DFT results

chalcopyrite CdSiAs$_2$ (space group I$\bar{4}$2d) | PET-MAD-S 1.6+D3(BJ) (machine-learned potential) | B$_0$: 67 GPa
ordered GaTe$_{0.25}$Se$_{0.25}$S$_{0.5}$ (space group Cm), 2D sheet, thickness 1 layer | HSE06@PBE | calculated energy band gap: 2.18 eV
Ge1 Mg5 (space group R32), (10$\bar{1}$0) facet, d$_{slab}$ = 7.8 Å | DFT (PBE) | specific surface energy: 0.55 J/m2
ordered Ga$_{0.5}$Al$_{0.5}$P$_{0.5}$Sb$_{0.5}$ (space group R3m), point defect $\mathrm{V_{Ga}}^{0}$, 28-atom supercell, referenced to the pure elements | DFT (PBEsol) (remark: doubtful: it includes the strain energy of another functional's geometry) | energy of formation: 1.97 eV
ordered Hf$_{0.5}$Zr$_{0.5}$O$_2$, thin film exposing the (010) face, thickness: approx. 10 Å, indexing: ordered cell | DFT (PBEsol) | ionization energy: 7.07 eV
Si2N2O (space group Cmc21), (010) surface, 8.3 Å film | PBE+D4 | calculated E$_g$^dir: 3.094 eV
ordered Zr$_{0.5}$Ti$_{0.5}$Sn (space group Pmn2$_1$) | DFT (r2SCAN) | density of states within about 0.4 eV of the Fermi energy: 0.494 states/eV per atom
Bi2 Cu1 (space group I4/mcm) | DFT (PBE) | density of states within about 0.4 eV of the Fermi energy: 0.512 states/eV per atom
Ag1 Au3 (space group P$\bar{3}$m1) | DFT (PBEsol) | density of states within about 0.4 eV of the Fermi energy: 0.274 states/eV per atom | largest normal-mode wavenumber at the simulation cell's Brillouin-zone center: 183.0 1/cm | enthalpy of mixing ΔH$_{mix}$ with respect to pure P63/mmc gold and P63/mmc silver: -21.04 meV atom⁻¹
α-PbO (space group P4/nmm) | HSE06@PBE | calculated energy band gap: 2.01 eV; vs measured: band gap 1.9 eV (tetragonal, indirect)
Al1 O4 Ta1 (space group C2/m), (1 1 0) facet, d$_{slab}$ = 7.2 Å | LAK | calculated E$_g$^dir: 4.596 eV
Na1 P1 Sn1 (space group P6$_3$mc), point defect $\mathrm{V_{Sn}}^{0}$, supercell of 24 atoms | DFT (LDA) | mean outward displacement of first-shell atoms from the defect site: -0.280 Å | largest atomic shift in the host crystal: 0.355 Å